Computed values

Ta3NbC4 in C2/m, monoclinic, (010) surface plane, 4.7 Å thick layer
functional: r2SCAN meta-GGA
work function: 4.10 eV

RhPb2 in I4/mcm, tetragonal, (101) surface plane, 11.0 Å thick layer
functional: DFT (PBEsol)
work function: 4.11 eV

rhombohedral elemental antimony, (0001) surface plane, 14.7 Å thick layer
functional: rSCAN
remark: doubtful
work function: 4.35 eV
measured: Sb (R-3m): work function = 4.55 eV (polycrystal, preferred literature value)

O1-lithium titanium disulfide, (10-10) surface plane, 11.7 Å thick layer
functional: r2SCAN meta-GGA
work function: 4.56 eV

Cd2NF in R-3m, rhombohedral, (11-20) surface plane, 6.9 Å thick layer
functional: AM05
work function: 4.20 eV

Al4Te2SeS, I_S in a sheet, sublattice concentration 1/4
functional: rSCAN
work function: 3.82 eV

GaSn in P63/mmc, hexagonal, (10-10) surface plane, 7.6 Å thick layer
functional: DFT-LDA
work function: 4.34 eV

WMo2Si6 in C222, orthorhombic, (001) surface plane, 6.6 Å thick layer
functional: DFT (PBE)
work function: 4.47 eV

Ru2PtNi2Al5 in P4/mmm, tetragonal, (110) surface plane, 6.4 Å thick layer
functional: DFT (PBEsol)
work function: 4.79 eV

Ag2PdSn in Pmmn, orthorhombic, (100) surface plane, 9.4 Å thick layer
functional: r2SCAN meta-GGA
work function: 4.63 eV

TaWS4 in Cm, monoclinic, isolated sheet, 2 layers thick
functional: rev-vdW-DF2
work function: 5.92 eV

BaMg2, (10-10) film, about 11 Å thick
functional: DFT-LDA
work function: 2.66 eV

HfWTe8 in P422, tetragonal, (110) surface plane, 18.7 Å thick layer
functional: DFT (PBE)
work function: 3.97 eV

beta-elemental tin in I41/amd, tetragonal, (110) surface plane, 10.3 Å thick layer
functional: DFT (PBEsol)
work function: 4.27 eV
measured: Sn (I41/amd): work function = 4.35 eV

manganese selenophosphate in C2/m, monoclinic, isolated sheet, 2 layers thick
functional: DFT-LDA
work function: 4.85 eV

B32 lithium aluminide, (110) surface plane, 8.9 Å thick layer
functional: DFT-LDA
work function: 4.23 eV